DD-PBE0 on HSE06 geometries gives V_B-O_N in cubic boron nitride in F-43m (charge 0, spin 1, about C3v symmetry, nucleus: B with 4 N at 1.52 to 1.58 Å, 1.52 Å from the atom with the most spin, mean of 6 alike) an isotropic component of the boron-11 hyperfine interaction of -7.05 MHz, an A_dip(¹¹B) (A∥ = A_iso + 2A_dip) of 1.42 MHz, a ¹¹B nuclear quadrupole coupling eQV_zz/h of -0.43 MHz and a Voronoi atomic spin population ρ of -0.002 electrons.